With ωB97M-V/SMD//B3LYP-D4 with 12 explicit outer waters, we obtain for [MoO2(C2H5O2)(OH)(H2O)] in water (octahedral, singlet, ligand bound by 1 alcohol O and 1 alcohol OH, protonated at coordinated alcohol O; ligand, in any protonation state: ethylene glycol) a total IAO charge of the explicit outer hydration shell of 0.11 e.